compound  space group  case  functional  remark  result
BiAg6La6Sb5  #189  closely spaced dopants  SG4  -  calculated energy of the lowest unoccupied state relative to the highest occupied state 0.000 eV
CrFrSe2  #160  P replacing Se (site 1 of 2), 1 of 14 replaced  HSE06 hybrid DFT  -  calculated energy of the lowest unoccupied state relative to the highest occupied state 0.808 eV; total magnetization of the cell 20 Bohr magnetons; largest single-site spin moment (m_max) 3.273 Bohr magnetons
ScLuO2  #166  -  HSE06 hybrid DFT  doubtful: the k-points may have missed a band edge, or a crossing of bands  calculated energy of the lowest unoccupied state relative to the highest occupied state 0.096 eV
rock-salt InN  Fm-3m  Mg substituting for In, 12.5% Mg  GGA-PBEsol  -  calculated energy of the lowest unoccupied state relative to the highest occupied state 0.000 eV
kesterite SnZnCu2Se4  -  As replacing Cu (site 1 of 2), 1 of 8 replaced  optB88-vdW  -  calculated energy of the lowest unoccupied state relative to the highest occupied state 0.000 eV
Ag2LiSbSe4  #82  -  HSE06 hybrid DFT  -  calculated energy of the lowest unoccupied state relative to the highest occupied state 1.176 eV
Ag3TeSe3Br  R3m  P substituting for Se, 1 in 12  rev-vdW-DF2  -  calculated energy of the lowest unoccupied state relative to the highest occupied state 0.029 eV
GaIn5P4As2  #115  -  DFT-LDA  -  calculated energy of the lowest unoccupied state relative to the highest occupied state 0.081 eV
Al5GaP4As2  #156  neutral missing P atom (site 4 of 4), supercell of 36 atoms  HSE06 hybrid DFT  -  calculated energy of the lowest unoccupied state relative to the highest occupied state 0.000 eV; largest single-site spin moment (m_max) 0.071 Bohr magnetons
InAl5Sb6  Pm  neutral Sb vacancy (site 2 of 6), 24-atom cell  DFT-LDA  -  calculated energy of the lowest unoccupied state relative to the highest occupied state 0.000 eV
GaIn6As7  #8  -  rMS-RPBEl  -  calculated energy of the lowest unoccupied state relative to the highest occupied state 0.000 eV
HgTe  #216  Mn replacing Hg, 1 of 16 replaced  GGA-PBEsol  -  calculated energy of the lowest unoccupied state relative to the highest occupied state 0.000 eV